* Pb2CoVO6 (Fm-3m), on the lattice of Pb2CoNbO6: WC (remark: doubtful: the cells may be in different spin or electronic states, so their differences needn't come from the stated change) magnetic moment 0.35 Bohr magnetons per atom